Simulation summary

formula & space group & case & functional & remark & result \\
\hline
Zn2Ca3Sr4 & C2/m & (010)-oriented surface, 6.3 Å thin film & WC & - & near-Fermi-level density of states (DOS, window half-width ≈ 0.2 eV) 0.824 states/eV per atom \\
Mo2Ta2S3Se5 & P3m1 & neutral S-on-Mo antisite defect (site 1 of 2), supercell of 36 atoms & r²SCAN+rVV10 & - & near-Fermi-level density of states (DOS, window half-width ≈ 0.4 eV) 0.459 states/eV per atom \\
Hf3AlCN & P-3m1 & neutral Hf interstitial, 48-atom cell & r2SCAN & doubtful: a label or description may not fit the structure that was computed & max. displacement of host atoms 2.674 angstrom \\
LaK3Br6 & R-3 & - & PET-OMat-S (machine-learned potential) & - & E_form -2.01 eV atom⁻¹ \\
Zn4CaSr5 & P4/mmm & (110)-oriented surface, 8.2 Å thin film & LDA & - & electron work function 1.77 eV \\
Zr3Hf2N4 & P-3m1 & (10-11)-oriented surface, 5.4 Å thin film & r²SCAN+SOC & - & near-Fermi-level density of states (DOS, window half-width ≈ 0.2 eV) 0.528 states/eV per atom \\
Heusler Co2TiGe & - & (110)-oriented surface, 6.1 Å thin film & r2SCAN & doubtful & surface energy per unit area 2.20 J m⁻² \\
LiCaGaF6 & P312 & neutral F interstitial, 27-atom cell & HSE06 & - & calculated widest gap in the density of states around EF 4.716 eV; calculated energy gap between occupied and unoccupied states 4.067 eV; net μ_spin per cell 1 μ_B; maximum local spin moment 0.696 μ_B \\
Zn4RhSc & F-43m & Nb replacing Sc, 1/4 substitution & r2SCAN & - & net μ_spin per cell 2 μ_B; maximum local spin moment 1.193 μ_B \\
WPt6Zn & P4/mmm & neutral Pt-on-Zn antisite, 32-atom cell, from the pure elements & PET-MAD-S 1.6 (machine-learned potential) & - & formation energy 1.56 eV \\
SnNiPd & P21/m & - & SG4 & - & near-Fermi-level density of states (DOS, window half-width ≈ 0.2 eV) 0.400 states/eV per atom \\
CrLaCl2F4 & I4/mmm & - & HSE06 & - & D_calc 3.055 g cm⁻³; mean nearest-neighbour distance 2.068 angstrom; unit-cell edge length a 5.959 angstrom; c 10.34 angstrom; ⟨dNN⟩ for F 1.904 angstrom; ⟨dNN⟩ for Cl 2.356 angstrom \\
InSn5 & Cmmm & (010) surface, 21.6 Å film & r2SCAN & doubtful & surface energy per unit area 0.41 J m⁻² \\
AlCo8Nb2Ti & Fmm2 & - & PBEsol & - & D_calc 8.631 g cm⁻³; mean nearest-neighbour distance 2.481 angstrom; unit-cell edge length a 6.959 angstrom; cell parameter along the b axis 7.289 angstrom; c 22.22 angstrom; average nearest-neighbor distance around Ti (CN = 12) 2.542 angstrom \\
GaMn3 & P63/mmc & (10-10)-oriented surface, 4.4 Å thin film & MACE-MPA-0 (machine-learned potential) & not the ground state & surface energy per unit area 1.66 J m⁻² \\
SnPbMgS3 & P3m1 & (11-20)-oriented surface, 9.9 Å thin film & r2SCAN & - & calculated lowest direct band-gap energy E_dir 0.895 eV \\